Simulation summary

Crystal & Symmetry & Theory & Result \\
\hline
K$_{2}$PbHgBr$_{6}$ & R3 & HSE06 & calculated bandgap 2.16 eV \\
Mg$_{2}$AlSn & I4/mmm & r²SCAN & formation energy -0.03 eV per atom \\
Y$_{2}$AgZn$_{3}$Ga$_{4}$ & P$\bar{4}$m2 & r²SCAN & minimum Zn–Ga interatomic distance 2.38 Å; minimum Ag–Ga interatomic distance 2.56 Å; minimum Y–Zn interatomic distance 3.15 Å \\
LaCeH$_{2}$S$_{2}$ & P$\bar{6}$m2 & r²SCAN & formation energy -1.81 eV per atom \\
FrAuCl3 & I4/mmm & HSE06 & calculated bandgap 1.10 eV \\
Ba$_{3}$SrZn$_{2}$W$_{2}$O$_{12}$ & R3m & HSE06 & calculated band-gap energy (incl. SOC) 4.44 eV \\
CaCu4In & F-43m & r²SCAN & real permittivity ε′ at 633 nm -8.8; imaginary part of the dielectric constant at a wavelength of 633 nm 32 \\
Sc$_{5}$Co$_{4}$Au & P4/mmm & r²SCAN & logarithmic derivative of the magnetic moment with respect to volume 1.80; bulk modulus of elasticity 103 GPa \\
BaCaRh$_{2}$Ge$_{2}$ & P4mm & r2SCAN+rVV10 & absorption cross section per particle volume (C$_{abs}$/V) for a small sphere immersed in water, 400 to 700 nm 20 μm²/μm³; absorption cross section per particle volume (C$_{abs}$/V) for a small sphere immersed in water, 700 to 1350 nm 7.2 μm²/μm³ \\
C3H10NO3P & P21 & r2SCAN+rVV10 & electron mass 2° off the [10$\bar{1}$] direction 0.91 mₑ; electron mass 5° off the [101] direction 1.1 mₑ; b-axis electron effective mass 1.6 mₑ \\
TlSrAlF$_{6}$ & Imma & r²SCAN & average Bader charge of Tl 0.91 e; average Bader charge of Sr 1.73 e; average Bader charge of Al 2.64 e; average Bader charge of F -0.88 e \\
Na$_{3}$Lu(CO$_{3}$)$_{3}$ & Ama2 & r2SCAN shifted to the HSE06 gap & RI (long-wavelength limit) 1.60; high-frequency relative permittivity 2.57; n(589 nm) 1.62; birefringence in the long-wavelength limit 0.064; birefringence Δn at 589 nm 0.067; Abbe number V$_{d}$ 63 \\
NaYNiH6 & F-43m & r²SCAN & intraband plasma frequency 1.09 eV; v$_{F}$,rms 2.87 ×10⁵ m/s; bulk resistivity × electron mean free path 141 ×10⁻¹⁶ Ω m² \\
BaPd2Zn5 & Immm & r²SCAN & partial DOS of Ba 5d states at E$_{F}$ per eV and Ba atom 1.00; partial DOS of Pd 4d states at E$_{F}$ per eV and Pd atom 0.15; partial DOS of Zn 3d states at E$_{F}$ per eV and Zn atom 0.007 \\
Na$_{4}$PtIn$_{3}$O$_{8}$ & C2/m & r²SCAN & conduction-band effective mass at 8° from the a axis 0.87 mₑ; b-axis electron effective mass 1.4 mₑ; electron effective mass in a direction tilted 8 degrees from the perpendicular to the ab plane 1.8 mₑ \\
Rb$_{2}$CuBr$_{5}$ & I4mm & r2SCAN+rVV10 shifted to the HSE06 gap & calculated offset of the absorption onset above the band gap 0.06 eV; direct absorption onset at α = 10 μm⁻¹ 1.05 eV; α at 589 nm (direct transitions only) 33 per μm; ideal solar cell efficiency for a 0.5 μm thick absorber with direct absorption only 28.2 % \\